Simulation summary

Calculations on the Al-B pair (Al$_{\mathrm{B}}$–B$_{\mathrm{N}}$) in hexagonal BN (at the measured lattice, charge +1, spin 1/2, about Cs symmetry, nucleus: N with 3 B at 1.45 Å, 3.13 Å from the atom with the most spin) with r2SCAN on HSE06 geometries yield a ¹⁴N nuclear quadrupole coupling constant of 0.18 MHz and a Voronoi spin population of the atom of 0.016 electrons.
Calculations on B on Al's site next to Zr on Al's site in wurtzite AlN [P63mc] (charge 0, spin 1/2, about C1 symmetry, nucleus: N with 4 Al at 1.90 to 1.92 Å, 3.5 Å from the atom with the most spin) with r2SCAN on HSE06 geometries yield a ¹⁴N nuclear quadrupole coupling constant of 0.41 MHz and a Voronoi spin population of the atom of 0.026 electrons.